Simulation summary

formula; symmetry; system; method; remark; E_f(strained) − E_f(unstrained) for q = -1 at E_F = E_VBM, hydrostatic ΔV/V_0 = +1.5% [meV]; change in defect formation energy at +2% biaxial strain in the (001) plane, most favorable orientation, charge state -1, Fermi level at the VBM [meV]
zinc-blende GaAs; F-43m; As-O pair (As_Ga–O_As), minimum-energy configuration at every charge state; hybrid DFT (HSE06); a charge isn't stable at this strain; 88; -151